Calculations on the reaction O-H* + Hf(NEtMe)4 → O-Hf(NEtMe)3* + HNEtMe (Hf(NEtMe)4 = tetrakis(ethylmethylamido)hafnium) at a full inhibitor layer of (dimethylamino)trimethylsilane (bound by SiMe3(NMe2) + H* → SiC3H9* + C2H7N; 2.8 per nm²) on amorphous SiO2 film surface with an areal OH density of 4.1/nm² (1.45 nm² cell) with HSE06-D3(BJ)//r2SCAN+rVV10 (remark: not checked against measurements; an unconfirmed saddle; one patch of a glass that a learned potential made; the slab has a lower form) yield a transition-state energy (relative to the separated reactants) of 1.20 eV and an activation barrier (from the adsorbed state) of 1.97 eV.